Simulation summary

crystal  symmetry  method  result
Sn2TeSe  R-3m  r2SCAN+rVV10  atomic volume 29.2 Å³ per atom
Ti2Nb6Mo intermetallic  P-1  DFT (r2SCAN)  distance between the nearest niobium and molybdenum atoms 2.75 Å; shortest Nb–Nb distance 2.76 Å; distance between the nearest titanium and niobium atoms 2.81 Å
La2Pd5Zn2 intermetallic  P4/mmm  DFT (r2SCAN)  Fermi-level DOS projected onto La 5d orbitals (per eV per La atom) 0.75; Fermi-level DOS projected onto La 4f orbitals (per eV per La atom) 0.084; Fermi-level DOS projected onto Pd 4d orbitals (per eV per Pd atom) 0.15; Fermi-level DOS projected onto Zn 3d orbitals (per eV per Zn atom) 0.011
LaAg2Ga2 intermetallic  I4/mmm  DFT (r2SCAN)  Ga 4s electron count per atom (filled states) 1.2; DOS-weighted average of E − E_F over occupied Ga 4s states -6.54 eV; Ga 4p electron count per atom (filled states) 2.5; DOS-weighted average of E − E_F over occupied Ga 4p states -2.31 eV
PrO  Fm-3m  DFT (r2SCAN)  real dielectric function ε_1(633 nm) -10; imaginary part of the dielectric function at 633 nm 2.5
calcium bismuth copper sulfide (CaBiCuS3)  P21/m  DFT (r2SCAN)  formation enthalpy -1.00 eV per atom
Mg2Ni3Sn  R-3m  DFT (r2SCAN)  G 59.4 GPa; Young's modulus (Y) 152 GPa; Poisson's ratio σ 0.28; density 6.34 g/cm³; bulk modulus under hydrostatic loading 116 GPa; A_U 0.38
V5Cr3 intermetallic  P4/mmm  DFT (r2SCAN)  absorption cross section per unit volume of a small sphere in water from 400 to 700 nm 8.6 μm²/μm³; absorption cross section per unit volume of a small sphere in water from 700 to 1350 nm 4.9 μm²/μm³
Co2Ir intermetallic  P6/mmm  DFT (r2SCAN)  N(E_F) including spin-orbit coupling 0.74 per eV per atom; cohesive energy per atom with spin-orbit coupling (SOC) 5.17 eV per atom
SrCa3  C2/m  DFT (r2SCAN)  G 7.2 GPa; Young's modulus (Y) 18.9 GPa; Poisson's ratio σ 0.30; density 1.86 g/cm³; bulk modulus under hydrostatic loading 15.9 GPa; A_U 3.5
CoSnTeO6  P-31c  r2SCAN+U shifted to the HSE06 gap  photon energy hν at the 1 per micron onset of direct absorption 3.60 eV; calculated absorption threshold measured from the band-gap energy 0.51 eV; photon energy hν at the 10 per micron onset of direct absorption 4.75 eV; α_direct at λ = 589 nm 0.00 per μm; theoretical maximum power conversion efficiency of a 0.5 μm thick solar cell from direct absorption 0.8 %
Ag8In3 intermetallic  C2/m  DFT (r2SCAN)  distance between the nearest silver and indium atoms 2.93 Å; shortest Ag–Ag distance 2.94 Å
Nb10Ge6N  P-31m  DFT (r2SCAN)  K_0 198 GPa
wurtz-stannite AgCd2GaS4  -  DFT (r2SCAN)  K_0 63 GPa
La2AuIn  P4/mmm  DFT (r2SCAN)  In 5s electron count per atom (filled states) 1.2; DOS-weighted average of E − E_F over occupied In 5s states -5.26 eV; In 5p electron count per atom (filled states) 2.0; DOS-weighted average of E − E_F over occupied In 5p states -1.39 eV
TiPd4Au2  C2/m  DFT (r2SCAN)  imaginary part of the interband dielectric function at 3 eV 15; imaginary part of the interband dielectric function at 5 eV 5.4